Simulation summary

Te substituting for Cu at the Σ9 (221)[1-10] symmetric tilt grain boundary in fcc Cu (one Te atom per 0.39 nm² of boundary, pulled along its normal at 0 K with the lateral lattice held, 80-site bicrystal 5.1 Å across at its narrowest with boundaries 12 Å apart, strain counted from the clean bicrystal's length, tension positive) was studied in r²SCAN, where its stress along the loading direction at 0% strain equals -6.5 GPa, its stress along the loading direction at 3% strain equals 0.0 GPa, its stress along the loading direction at 6% strain equals 5.1 GPa and its stress along the loading direction at 9% strain equals 8.8 GPa.

interstitial C at the Σ5 (310)[001] symmetric tilt grain boundary in bcc Mo (one C per 0.31 nm² of grain boundary, 0 K tensile test along the boundary normal without Poisson contraction, 52-site bicrystal, smallest width 5.2 Å, boundary separation 13 Å, strain referenced to the pristine bicrystal length, tensile positive) was studied in GGA-PBEsol, where its stress along the loading direction at 0% strain equals -3.6 GPa, its stress along the loading direction at 3% strain equals 9.3 GPa, its stress along the loading direction at 6% strain equals 19.7 GPa, its stress along the loading direction at 9% strain equals 27.5 GPa, its stress along the loading direction at 12% strain equals 33.0 GPa and its stress along the loading direction at 12.75% strain equals 34.0 GPa.

Within r²SCAN, Bi substituting for Al at the Σ5 (210)[001] symmetric tilt grain boundary in fcc Al (one Bi atom per 0.18 nm² of boundary, pulled along its normal at 0 K with the lateral lattice held, 32-site bicrystal 4.0 Å across at its narrowest with boundaries 15 Å apart, strain counted from the clean bicrystal's length, tension positive) (remark: not fully relaxed) is found to have a stress along the loading direction at 18% strain of 2.9 GPa and a stress along the loading direction at 24% strain of 2.6 GPa.

a Σ7 (321)[-111] symmetric tilt boundary in fcc Au doped substitutionally with K (one K per 0.32 nm² of grain boundary, 0 K tensile test along the boundary normal without Poisson contraction, 44-site bicrystal, smallest width 5.1 Å, boundary separation 12 Å, strain referenced to the pristine bicrystal length, tensile positive) was studied in RPBE, where its stress along the loading direction at 18% strain equals 3.3 GPa and its stress along the loading direction at 21% strain equals 4.6 GPa.

Within r²SCAN, the Σ5 (310)[001] symmetric tilt grain boundary in CsCl-type NiAl (tension along z (GB normal) at 0 K, εxx = εyy = 0, 112-site bicrystal, min. width 5.7 Å, inter-GB distance 13 Å, ENCUT = 450 eV, εzz referred to the pure bicrystal length, σzz > 0 for tension) is found to have a stress along the loading direction at 0% strain of -0.1 GPa, a stress along the loading direction at 3% strain of 6.7 GPa, a stress along the loading direction at 6% strain of 11.9 GPa, a stress along the loading direction at 9% strain of 15.9 GPa, a stress along the loading direction at 12% strain of 19.2 GPa and a stress along the loading direction at 15% strain of 21.1 GPa.

Within RPBE, a perfect crystal of CsCl-type RhAl (pulled normal to (111) at 0 K with the lateral lattice held and no shear, in its smallest cell, which allows no slip, tension positive) is found to have a stress along the loading direction at 0% strain of 0.0 GPa, a stress along the loading direction at 3% strain of 8.4 GPa, a stress along the loading direction at 6% strain of 14.4 GPa, a stress along the loading direction at 9% strain of 18.5 GPa, a stress along the loading direction at 12% strain of 21.4 GPa and a stress along the loading direction at 15% strain of 23.1 GPa.

bulk IrAl in the CsCl structure, free of defects (T = 0 K, pulled ⊥ (112), fixed transverse lattice, no shear, minimal cell (no slip possible), σ > 0 in tension) was studied in RPBE, where its stress along the loading direction at 18% strain equals 28.0 GPa, its stress along the loading direction at 21% strain equals 29.0 GPa, its stress along the loading direction at 24% strain equals 29.5 GPa, its stress along the loading direction at 27% strain equals 29.6 GPa, its stress along the loading direction at 28.5% strain equals 29.7 GPa and its stress along the loading direction at 29.25% strain equals 29.7 GPa.

Within r²SCAN, a perfect crystal of hcp Ru (T = 0 K, pulled ⊥ (11-21), fixed transverse lattice, no shear, minimal cell (no slip possible), σ > 0 in tension) is found to have a stress along the loading direction at 30% strain of 41.9 GPa.